Computed values

| formula | case | theory | remark | result |
|---|---|---|---|---|
| non-crystalline InGaZnO4 formed by cooling at 270 kelvin per picosecond | Zn atom (bonded to 4 O and 1 H; to 5 O without the defect; 1.70 Å from the defect) at an O vacancy holding two H (charge +2; as one H on metal and a hydroxyl; the missing O was bonded to 2 In and 2 Zn; nearest metals Zn at 1.7 Å, Zn at 1.9 Å, In at 2.9 Å, In at 3.4 Å and Ga at 3.5 Å) | r²SCAN | such values missed their lab check; a learned potential made the glass; includes a lasting rearrangement of the glass | electric quadrupole interaction constant C_Q(⁶⁷Zn) -13.6 MHz; asymmetry parameter η of the electric field gradient tensor 0.86 |
| Ruddlesden-Popper Ca4Hf3O10 | stress-free, space group P21/c, the ideal Ruddlesden-Popper cell's axes a ≤ b | LDA | not checked against measurements; the Ruddlesden-Popper cell can't hold tilts that may lower it | average cation–anion–cation bond angle between linked octahedra 145.5 deg; largest deviation of α, β or γ from 90° 1.9 deg |
| gas-phase oxidative addition Ir(MeCp) + H2 → IrH2(MeCp) | - | ωB97M-V on a saddle from the learned potential OrbMol-v2 | not checked against measurements; DFT didn't confirm this saddle; strong spin-orbit coupling is left out | transition-state electronic energy relative to the separated reactants (triplet path) -2.2 kJ/mol |
| gaseous AlH2(OMe)⁻ | doublet, anion of: dihydrido(methoxo)aluminium | ωB97X-D3(BJ) | - | shortest centre–ligand Al–H bond distance 1.629 Å; longest center-to-ligand Al–H distance 1.641 Å; Al–O distance 1.777 Å; H–Al–H angle 113 deg; narrowest H–Al–O angle 108 deg; maximum H-Al-O angle 109 deg |
| a-Si3N4 with coverages of 4.3 nm⁻² for F and 4.3 nm⁻² for NH | etch step (*N)3SiF + HF(g) + H2O(g) → (*N)2SiF2 + *NH + H2O(g) (HF breaking the Si-N back bond, with H2O as the proton's relay), at the Si atom initially bonded to one F (1.58 Å) and three N (1.73, 1.77, 1.80 Å), 1.77 Å bond cleaved, 1.16 nm² surface cell | r²SCAN+rVV10 | this method missed its lab check on barriers; its edge-sharing tetrahedra may be unusually reactive; one patch of a glass that a learned potential made; one site of one small amorphous model; the surface is metastable, as it has a lower form | forward barrier from the adsorbed state 1.17 eV; E(TS) − E(separated reactants) -0.06 eV; reverse barrier from the adsorbed products 1.29 eV |
| gas-phase negative ion formation via e⁻ + SnH2I → SnHI + H⁻ | - | ωB97M-V//ωB97X-D3(BJ) | not checked against measurements | thermochemical threshold Eth(0 K) 0.88 eV |
| non-crystalline In-Ga oxide of metal composition In:Ga = 1:1 | O atom (neighbours In at 2.16 Å (which has 6 O), In at 2.16 Å (6 O), In at 2.22 Å (5 O), In at 2.32 Å (4 O); 3.7 Å from the defect) at an O vacancy (charge 0; the missing O was bonded to 4 In; nearest metals In at 1.7 Å, In at 2.1 Å, In at 2.5 Å, In at 2.6 Å and Ga at 3.8 Å) | r²SCAN | such values missed their lab check; a learned potential made the glass; includes a lasting rearrangement of the glass | ¹⁷O quadrupole coupling C_Q (eQV_zz/h) 1.58 MHz; asymmetry parameter η of the electric field gradient tensor 0.69 |
| gaseous SiCpF3 | name: (cyclopentadienyl)trifluorosilane | ωB97M-V//ωB97X-D3(BJ) | the ion is at best metastable | Si 3s character of the added electron's orbital in the geometry-optimised anion 30 %; C 2p character of the added electron's orbital in the geometry-optimised anion 26 %; Si 3p character of the added electron's orbital in the geometry-optimised anion 23 %; F 2p character of the added electron's orbital in the geometry-optimised anion 10 %; contribution from outside the free atoms' occupied shells to the extra electron's orbital in the optimised anion 8 %; RMS radius of the excess-electron orbital in the relaxed anion 2.0 Å |
| SiO2 layer on the (110) surface of silicon | Si atom (bonded to 1 H at 1.70 Å and 4 Si at 2.33 to 2.54 Å; bonded to the added H; 6.8 Å into the Si from the interface) at interstitial H (charge -1; 8.2 Å into the Si from the interface) in a stack | r²SCAN ΔSCF on HSE06 geometries | atoms' shifts narrowly missed their lab check; one small model of the interface; the frozen core made Si's shifts 12% too large in test molecules | Si 2p chemical shift relative to the same atom in the absence of the defect -0.48 eV |
| non-crystalline In–Ga–Zn oxide with [In]:[Ga]:[Zn] = 4:2:3 | O atom (bonded to 1 In, 1 Ga and 2 Zn at 1.86 to 2.13 Å), melt-quench model no. 6, without defects | LAK on r²SCAN geometries | such values missed their lab check; a learned potential made the glass; the sign means little, as η is near 1 | ¹⁷O quadrupole coupling C_Q (eQV_zz/h) 2.30 MHz |
| clean Mo(110) | reaction SiH2(NEt2)2 → C8H21N2Si* + H* (by C-H scission; SiH2(NEt2)2 = bis(diethylamino)silane) at a full inhibitor layer of butanethiol (bound by BuSH → C4H9S* + ½ H2; 5.9 per nm²), less one molecule per cell,, surface cell area 1.54 nm² | r²SCAN+rVV10 | not checked against measurements; an unconfirmed saddle | apparent barrier (transition state vs. separated reactants) 1.06 eV; activation energy Ea referenced to the adsorbed state 1.54 eV; inhibitor-induced shift in transition-state energy (inhibited minus uninhibited surface, each at its best site) 4.02 eV |
| Al(C2H5)Cl(a) → AlCl(a) + C2H5(a), Al3Sc(111), Al/Sc termination | - | optB88-vdW//rev-vdW-DF2 | the same calculation in rev-vdW-DF2 missed its lab check | activation energy (Ea) relative to the adsorbed reactant state 1.15 eV |
| aqueous conversion of [CoF3(OH)(H2O)2]⁻ (octahedral, singlet) to [CoF3(OH)(H2O)]⁻ (trigonal bipyramidal, quintet) | liquid water as the balancing species | ωB97M-V/SMD//B3LYP-D4 with 12 explicit outer waters and a learned potential's vibrations | not checked against measurements; unsure by about 10 kJ/mol; a species may have a lower form; a structure keeps a stray imaginary mode | standard Gibbs energy change (ΔG°, 25 °C) 14.0 kJ/mol |
| parallel-stacked 3-layer WS2 with an AbA BcB AbA sequence | site letters run upward through the stack, cations lowercase and anions uppercase | optB86b-vdW | not checked against measurements | valence band edge referenced to the upper vacuum level -5.363 eV; EC − E_vac,top -4.117 eV |
| polar orthorhombic (Pca21) Hf0.5Zr0.5O2 with Ge on 6.25% of the cation sites | (001)-oriented film at -2% epitaxial strain, biaxial, one Hf15Zr15Ge2O64 special quasirandom structure, uniform switching through the t-phase | HSE06 on r²SCAN+rVV10 geometries | - | computed bandgap (at the transition state) 5.72 eV |
| aqueous-phase oxidation by the HO2⁻ anion of the Si–H bond in SiGe modeled as a Si(GeH3)(SiH3)2–H cluster | 3 more waters included explicitly, 1 mol dm⁻³ etchant, oxidation proceeds stepwise | B3LYP-D4/C-PCM | this method missed its lab check | Gibbs free energy at 25 °C of the upper point relative to the lower point (points taken from the ωB97M-V barrier) 85.8 kJ/mol |